First-principles data

bilayer of SnSSe (Se-Sn-S from the bottom) on SnSSe (S-Sn-Se from the bottom) in AbC AbC stacking, stacking order: bottom → top, anions: uppercase by optB86b-vdW (remark: not checked against measurements) -> rigid-layer shear mode frequency 18.5 cm⁻¹, layer-breathing phonon frequency with the layers treated as rigid 28.7 cm⁻¹
a bilayer of GaSe-type GaInSe2 (Se-Ga-In-Se from the bottom) on GaSe-type GaInSe2 (Se-In-Ga-Se from the bottom) in AbbA CbbC stacking, sites lettered from the bottom, anions in capitals by r2SCAN+rVV10 (remark: not checked against measurements; rough, as the fitted sliding curve is poor) -> rigid-layer shear mode frequency 13.8 cm⁻¹
bilayer of BiTeI (I-Bi-Te from the bottom) on BiTeI (Te-Bi-I from the bottom) in AbC BcA stacking, stacking order: bottom → top, anions: uppercase by rev-vdW-DF2 (remark: not checked against measurements) -> rigid-layer shear mode frequency 10.0 cm⁻¹, layer-breathing phonon frequency with the layers treated as rigid 20.9 cm⁻¹
a parallel bilayer of MgI2 in AbC BcA stacking, sites lettered from the bottom, anions in capitals by optB86b-vdW (remark: not checked against measurements) -> rigid-layer shear mode frequency 12.3 cm⁻¹, layer-breathing phonon frequency with the layers treated as rigid 26.0 cm⁻¹